DFT results

Crystal, Symmetry, Case, Functional, Remark, Result
Li2CuAs, P-3m1, "Zn substituting for Li, 1 in 36", r2SCAN+SOC, doubtful: it includes the strain energy of another functional's geometry, ΔE_sub 1.8 eV
Sr₃CoIrO₆, R3̄c, "substitutional Fe impurity at the Ir site (FeIr), 1 in 4", DFT (PBEsol), -, electronic density of states near the Fermi level (within about 0.4 eV) 0.482 states/eV per atom; spin polarization near the Fermi level -60.47 %; total spin magnetic moment of the cell 16.95 μ_B; maximum local spin moment 2.622 μ_B